Computed values

With DFT-PBEsol, we obtain for the band of the bend of OH bonded to Ga (mixed with the bend of OH bonded to two Ga; the 4th highest in wavenumber of 4 such; 2 modes per cell) on hydroxylated (010) surface of β-Ga2O3 with terminal and bridging OH densities of 5.8 and 5.8 nm⁻² respectively (1.4 nm² supercell) (remark: such values missed their lab check in r2SCAN+rVV10) a harmonic freq. (intensity-weighted avg.) of 733 cm⁻¹. With B2GP-PLYP-D3(BJ)//ωB97X-D3(BJ), we obtain for dissociative electron capture by gaseous MoOF4 to give MoOF3⁻ and atomic fluorine (remark: not checked against measurements) a thermochemical reaction threshold ΔE(0 K) of 2.25 eV.